Formula  Space group  Functional  Remark  Result
tetragonal Al₂PBi  I4̄2d  PET-MAD-S 1.6 (machine-learned potential)  -  stiffness matrix element C44 44.22 GPa; Voigt-Reuss-Hill Poisson ratio ν_VRH 0.263; longitudinal wave speed cL in a polycrystal 4.691 km/s; transverse elastic wave velocity in the polycrystal 2.660 km/s; Debye temperature from elastic constants 298.5 K
orthorhombic Cu₂GeSSe₂  Cmc2₁  r²SCAN  -  unit-cell parameter a 11.58 Å; unit-cell parameter b 6.660 Å; length of lattice vector c 6.350 Å; crystallographic density Dx 5.287 g/cc; average nearest-neighbor distance 2.300 Å
tetragonal Ni-Zn-Al compound NiZnAl  P4₂/mmc  TM  -  density of electronic states g(E) within roughly 0.2 eV on either side of the Fermi level 0.374 states/eV per atom
Al6AsP3Sb2  P1  PBEsol  -  average volume per atom 23 Å³ per atom
VP4  C2/c  LDA  -  average volume per atom 15 Å³ per atom
monoclinic CaIn₂O₄ (calcium indium oxide)  P2₁/m  r2SCAN+D3(BJ)  without LO-TO splitting  highest Γ-point phonon frequency 597 cm^-1
As4O7  P-1  HSE06+D3(BJ)  -  calculated energy band gap 3.9 eV
Cd4Se3Te  P3m1  r²SCAN  -  enthalpy of formation -0.7 eV per atom